First-principles data

InGaZnO4 (indium gallium zinc oxide) [P2/m], Si substituting for Ga complexed with Si substituting for Ga, Ga and Zn arranged in ordered rows, +2 charge state, Ci (pseudo-C2h) symmetry
functional: PBEsol at r2SCAN's lattice
average distance between the other silicon atom of the defect pair and 4 neighboring oxygen atoms: 1.664 Å
average distance between one of the two defect Si atoms and 4 neighboring O atoms: 1.664 Å